## TiPtAl$_{2}$ [#123]
EAM (force field) results
remark: doubtful: it relaxed to a cell whose proportions differ from the given one's by over 8%
volume per atom: 16.1 Å^3/atom

## Cu$_{3}$Te$_{2}$ [#155]
revTPSS results
volume per atom: 19.0 Å^3/atom

## MgCdPd$_{3}$Si [#160], +0.8% uniaxial strain along [1-100]
vdW-DF3-opt2 results
volume per atom: 16.3 Å^3/atom

## TaWMo$_{2}$Si$_{8}$ [#47]
optB88-vdW results
volume per atom: 14.1 Å^3/atom

## Li2AgIrCl6 [P-3m1]
r2SCAN results
volume per atom: 28.9 Å^3/atom

## Ga2AlP2As [P-3m1], at 3 GPa
PBEsol results
volume per atom: 16.6 Å^3/atom

## Al$_{2}$In$_{2}$P$_{2}$AsSb [#1]
r2SCAN results
volume per atom: 25.6 Å^3/atom

## Cd3ZnTe4 [Amm2], +3% uniaxial strain along [100]
PET-OMat-S+D3(BJ) (machine-learned potential) results
volume per atom: 33.3 Å^3/atom